DFT results

Zn2SnO4 (P4122) with Mo on 12.5% of the Zn sites (3.1×10²¹ cm⁻³), periodic array of neutral dopants, site beside 6 O, at the undoped r2SCAN lattice, no spin-orbit coupling by LAK on r²SCAN geometries (remark: not checked against measurements) -> height of the Fermi level above the conduction band bottom in the undoped crystal with the same free-electron density and a uniform neutralising background 1.916 eV
substitutionally Al-doped MgZnO2 (Pmc21, 12.5% of Zn sites, 2.6×10²¹ cm⁻³), long-range-ordered alloy, regularly spaced neutral dopants, constrained to the pristine r2SCAN cell, no SO coupling by LAK on r²SCAN geometries (remark: not checked against measurements) -> Fermi level relative to the conduction band minimum in the rigid-band model of the undoped host with the same number of electrons 1.553 eV, N(EF) of the undoped host with rigid bands filled to the same electron concentration 3.4e+21 per eV per cm³